Computed values

When monoclinic Pr2Mo3O12 (space group C2/c, #15) is calculated with r²SCAN, the density is 5.01 g/cm³ and the energy above competing phases is -36 meV/atom. Measurements on Pr2Mo3O12 (phase not stated) find a density of 4.84 g/cm³. We ran r2SCAN+rVV10 on a hexagonal CaCoOTe(10-10) slab (space group P63mc, #186) and found that its ionization energy is 4.8 eV. When orthorhombic ErFe4Ge2 (space group Pnnm, #58) is calculated with r²SCAN (remark: 4f moments left out), the magnetic moment is 1.4 μB per atom. When the (011) surface of Gd3Ni2Ga9 (space group Immm) is calculated with r²SCAN, the surface energy is 1.1 J/m². When the (0001) surface of Hf2S (space group P63/mmc) is calculated with r2SCAN+rVV10, the surface energy is 1.7 J/m². When trigonal Ti9C2O4 (space group P-3c1, #165) is calculated with r²SCAN, the shear modulus is 124 GPa and the Young's modulus is 312 GPa. When monoclinic Si2Se (space group P2/c, #13) (element: Se) is calculated with r2SCAN+rVV10, the energy of a vacancy of Se in a face is 2.27 eV. When stannite Cu2MgSnSe4 is calculated with r2SCAN+rVV10, the magnetic moment is 0.0 μB per atom. We ran r²SCAN on spinel NiCo2S4 and found that its density is 5.04 g/cm³, its energy above competing phases is -2 meV/atom, its cohesive energy is 4.24 eV/atom and its states at Fermi level is 0.42 per eV per atom. We ran r²SCAN on rock-salt TiB (space group Fm-3m, #225) and found that its density is 4.20 g/cm³, its cohesive energy is 5.81 eV/atom and its states at Fermi level is 0.565 per eV per atom. In experiments on TiB (Pnma), the cohesive energy is 279 kcal/mol, or 6.05 eV per atom (298 K). In experiments on TiB (orthorhombic, Pnma), the density is 4.56 g/cm³ (theoretical density). When B2O3-I is calculated with derived from HSE06, and from the study of self-trapping (r2SCAN+rVV10, with the carrier's self-interaction removed), with any spin-orbit correction, the calculated band gap, with any spin-orbit shift, less the depth of the self-trapped hole's level is 6.35 eV. When the (100) surface of Ti5FeSb2 (space group I4/mcm) is calculated with r²SCAN, the surface energy is 1.2 J/m².